Calculated properties

[r2SCAN+rVV10] amorphous Al77Si23 oxide (remark: a learned potential made the glass; this method failed its lab check; its conductivities tend to be low): harmonic (Allen-Feldman) thermal conductivity at 100 K = 0.504 W/(m·K), harmonic (Allen-Feldman) thermal conductivity at 150 K = 0.791 W/(m·K), harmonic (Allen-Feldman) thermal conductivity at 200 K = 1.01 W/(m·K), harmonic (Allen-Feldman) thermal conductivity at 250 K = 1.18 W/(m·K), harmonic (Allen-Feldman) thermal conductivity at 400 K = 1.45 W/(m·K), harmonic (Allen-Feldman) thermal conductivity at 500 K = 1.54 W/(m·K)
[HSE06] a-O71.43Ta28.57, interstitial Zn (Zn_i) (remark: this method missed its lab check; a learned potential made the glass; only 3 of 6 sites gave a value): standard deviation over sites of the vertical charge transition level above the VBM, charge +1 to +2 = 0.38 eV
[r2SCAN+rVV10] amorphous Zr36Hf26Al23Y15 oxide (remark: a learned potential made the glass): optical dielectric constant = 4.04, static dielectric constant κ = 18.7
[r2SCAN+rVV10] amorphous Si37B35Al28 oxide (remark: a learned potential made the glass): phonon heat capacity C_v(500 K) in the harmonic approximation = 1.05 J/(g K), phonon heat capacity C_v(600 K) in the harmonic approximation = 1.13 J/(g K)
[r2SCAN+rVV10] amorphous Ti50Ta26Zr24 oxide (remark: a learned potential made the glass): optical dielectric constant = 5.03, static dielectric constant κ = 24.0
[r2SCAN+rVV10] a-Si0.87Mg0.13O0.267N1.069 (remark: a learned potential made the glass; this method failed its lab check; its conductivities tend to be low): harmonic (Allen-Feldman) thermal conductivity at 600 K = 1.66 W/(m·K)
[r2SCAN+rVV10] a-Ge46Te28Se26 (at.%) (remark: a learned potential made the glass): volumetric mass density = 5.089 g cm⁻³, Young's modulus = 27.006 GPa, CN_avg = 2.917, mean bond length = 2.589 Å, E_form = -0.038 eV/atom
[HSE06] a-(SiO2)0.513(MgO)0.417(Ta2O5)0.07 (remark: a learned potential made the glass): calculated bandgap with tail states = 5.019 eV